| Crystal | Symmetry | Case | Theory | Result |
|---|---|---|---|---|
| monoclinic TaNbCo3Ru | P2/c | 2:2 superlattice | DFT-PBEsol | N(E) within ~0.4 eV of EF 1.415 states/eV per atom; spin polarization ratio near the Fermi energy -1.80 %; maximum spin magnetic moment on a single atom 0.126 μB |
| BaAg2 | P6/mmm | - | PBEsol+D3(BJ) | N(E) within ~0.4 eV of EF 0.432 states/eV per atom |
| tetragonal Ti2Cu3 | I4/mmm | - | HSEsol | N(E) within ~0.4 eV of EF 0.419 states/eV per atom; spin polarization ratio near the Fermi energy -14.59 %; maximum spin magnetic moment on a single atom 0.572 μB |
| triclinic Hf3Zr3Pt4Ni2 | P-1 | 2:2 superlattice | DFT-PBEsol | N(E) within ~0.4 eV of EF 0.724 states/eV per atom |
| orthorhombic Ni2BC | Amm2 | 1:1 superlattice | SCAN | N(E) within ~0.4 eV of EF 0.462 states/eV per atom |
| tetragonal Ba2TaNbO6 | P4/mmm | 1:1 superlattice | DFT-PBEsol | N(E) within ~0.4 eV of EF 0.242 states/eV per atom |
| tetragonal CaCoSn | P4/nmm | - | DFT-r2SCAN | N(E) within ~0.4 eV of EF 0.656 states/eV per atom; spin polarization ratio near the Fermi energy -15.86 %; maximum spin magnetic moment on a single atom 1.352 μB |
| hexagonal FeCoPt2Ni2 | P-6m2 | 1:1 superlattice | DFT (LDA) | N(E) within ~0.4 eV of EF 1.068 states/eV per atom; spin polarization ratio near the Fermi energy -48.60 %; maximum spin magnetic moment on a single atom 2.766 μB |